Simulation summary

## oxidation of Si(OH)F2-CH3 (a cluster model of low-k organosilicate glass, OSG) at the Si-C bond by H2O2 in the presence of F⁻ in water, 3 extra waters included explicitly, relative to the preassociated etchant at 1 M, multistep oxidation path
ωB97M-V/SMD//B3LYP-D4 results
remark: this method missed its lab check; probably too high, as this functional overestimates saddles with a long O-O bond
Gibbs free energy of activation ΔG‡ at 25 °C for the greatest climb from the reactants or any previously reached minimum: 129.5 kJ mol⁻¹
log10 of the Eyring rate constant per bond (s⁻¹) at 25 °C and 1 M preassociated etchant: -9.9

## GaN, B incorporated on the Ga sublattice next to As incorporated on the N sublattice, charge +1, Cs symmetry, atom: the defect's B, with 3 N and 1 As as neighbours
r²SCAN results
largest wavenumber from the one-atom partial Hessian (rest of the lattice frozen): 686 cm^-1
middle principal Einstein frequency of the atom with the rest of the lattice held fixed: 675 cm^-1
Einstein wavenumber along the softest principal axis (all other atoms fixed): 569 cm^-1

## Cu (Fm-3m), Rh-N pair (Rh on Cu's site and interstitial N), 108-site supercell, 4.07 Å apart, sharing 1 host neighbour, N beside 6 Cu
r²SCAN results
shortest nitrogen-copper distance: 1.91 Å

## gaseous CrO2(OH)(OiPr), name: hydroxo(isopropoxo)dioxochromium
ωB97X-D3(BJ) results
ZPE correction: 3.283 eV

## cubic diamond (C), substitutional Se impurity, charge +1, spin 1/2, about Cs symmetry, nucleus: C with 3 C at 1.49 to 1.54 Å and 1 Se at 1.80 Å, 1.8 Å from the atom with the most spin, mean of 2 alike
r2SCAN on HSE06 geometries results
remark: in a test radical the isotropic part was over 25% off the all-electron value
¹³C isotropic hyperfine parameter a_iso: 97.9 MHz
axial component b of the carbon-13 hyperfine tensor (A∥ = a + 2b): 16.3 MHz

## MoF5 adsorbed on Si-terminated tetragonal MoSi2(112) precovered with 6.5 CH3 per nm², supercell area of 1.24 nm²
r2SCAN+rVV10//rev-vdW-DF2 results
remark: the layer has a lower arrangement that the search missed; may include a further rebuilding of the surface; a rough estimate, and no saddle
energy cost of forcing the molecule through the layer, with respect to the gas: -0.18 eV

## monoclinic HfO2 (P21/c), N on O's site next to Sn on Hf's site, charge 0, spin 1/2, on the O site with 3 Hf at a mean 2.08 Å, about C1 symmetry, nucleus: Hf with 6 O at 2.03 to 2.23 Å and 1 N at 2.16 Å, 2.16 Å from the atom with the most spin
r2SCAN on HSE06 geometries results
remark: this charge is never the stable one; the isotropic part lacks core polarization
A_iso(¹⁷⁷Hf): -26.9 MHz
dipolar ¹⁷⁷Hf hyperfine coupling constant T (A∥ = a_iso + 2T): -1.02 MHz

## H-covered Nb(110) at a coverage of 3.3 H atoms/nm², starting from the clean surface, 0.92 nm² supercell
r2SCAN+rVV10 results
remark: this method missed its lab check on level shifts
surface work function: 4.59 eV
ΔΦ relative to the unmodified surface: -0.10 eV

## a-InGaZnO4 terminated by OH at an areal density of 6.9 nm⁻², band of the O-H stretch of OH bonded to Ga (one mode per cell) at the reacting site before the step O-H* + SiMe3(NMe2) → O-SiMe3* + HNMe2, 1.2 nm² surface cell
r2SCAN+rVV10 results
remark: such values missed their lab check in r2SCAN+rVV10; one small patch, and a learned potential made the glass
vibrational frequency in the harmonic approximation: 3814 cm^-1
Morse-corrected vibrational frequency: 3628 cm^-1
harmonic band position after H → D exchange: 2776 cm^-1

## anatase TiO2 (I41/amd, no. 141), Co incorporated on the Ti sublattice, charge -1, spin 2, about Cs symmetry, nucleus: O with 2 Ti at 1.87 to 1.88 Å and 1 Co at 2.09 Å, 2.09 Å from the atom with the most spin
HSE results
¹⁷O principal hyperfine coupling constant (smallest in magnitude): -7.25 MHz
¹⁷O HFC principal value Aii (second largest in magnitude): -7.99 MHz
largest-magnitude principal value of the ¹⁷O hyperfine tensor: -19.7 MHz
core spin-polarisation contribution to A_iso(¹⁷O): 3.20 MHz

## AlH(CH3)2Cl* → Al(CH3)2Cl* + H* on θ-CuAl2(101) (Al/Cu-terminated)
harmonic transition-state theory on rev-vdW-DF2 results
remark: this method missed its lab check on barriers; no saddle was found on the path
log10 of the reverse rate constant in s⁻¹ at 300 °C, per site at unit coverages: 9.0

## a-In–Ga–Zn–O with cation ratio In:Ga:Zn = 1:3:2, Ga atom (bonded to 4 O; 3.63 Å from the defect) at an O vacancy holding two H (charge 0; as two H on metals; the missing O was bonded to 1 Ga and 3 Zn; nearest metals Zn at 1.7 Å, Zn at 2.0 Å, Ga at 2.3 Å, Zn at 2.9 Å and Ga at 3.2 Å)
LAK on r2SCAN geometries results
remark: such values missed their lab check; a learned potential made the glass; the sign means little, as η is near 1
NQCC C_Q for Ga-71: -20.3 MHz

## adsorbate-free β-Ga2O3(010), O atom (bonded to C; O-C 1.13 Å) of intact adsorbed Mo(CO)6, adsorption density 0.73 nm⁻²
r2SCAN ΔSCF on r2SCAN+rVV10 geometries results
remark: not checked against measurements; the surface is metastable, as it has a lower form; less sure, as electrons probably drifted into a level that the hole pulls down
core-level O 1s binding-energy shift relative to O bonded to C in gaseous hexacarbonylmolybdenum: 0.63 eV
final-state (screening) part of the O 1s shift (relative to O bonded to C in gaseous hexacarbonylmolybdenum): -0.93 eV

## amorphous In-Zn-O with In:Zn = 1:1, O atom (bonded to 2 In and 2 Zn; 3.74 Å from the defect) at an O vacancy with one H 2.3 Å away (charge -1; as H on metal; the missing O was bonded to 1 In and 3 Zn; the metals nearest to the vacant site are In at 1.5 Å, Zn at 1.7 Å, Zn at 1.9 Å, Zn at 2.4 Å and Zn at 3.4 Å)
HSE06 on r2SCAN geometries results
remark: such values missed their lab check; a learned potential made the glass; it may ionize in a larger cell; metals trap two of the electrons, and in HSE06 such forms are almost never as stable as charge +1
¹⁷O C_Q: 3.73 MHz

## bare Pd(111) surface, ordered monolayer of the amine C4H11N (R-NH2 → RNH2*, R = butyl)
optB88-vdW on rev-vdW-DF2 geometries results
remark: not checked against measurements; r2SCAN+rVV10's magnetism here may be an artefact; a small difference, which magnifies errors
reaction energy per additional molecule as coverage goes from 3.81 to 4.36 nm⁻² (negative if favourable): -0.7 eV
reaction energy per additional molecule as coverage goes from 4.36 to 5.09 nm⁻² (negative if favourable): -0.9 eV

## amorphous Si2N2O with 1.7 NH2, 3.4 OH and 3.4 NH per nm², surface N atom (bonded to 2 H and Si, and to Hf of the adsorbate; level with the adsorbate-free surface's top heavy atom; one of 2 alike) beside intact adsorbed HfCl4, coverage 0.85 per nm²
HSE06 ΔSCF on r2SCAN+rVV10 geometries results
remark: its lab check passed, but had no case like this; one small patch, and a learned potential made the glass; the surface is metastable, as it has a lower form
N 1s BE (vs. E_vac of the adsorbate-free surface, one-point calibration to experiment): 404.47 eV
binding energy offset of the nitrogen 1s photoemission peak from the substrate's own peak: 2.20 eV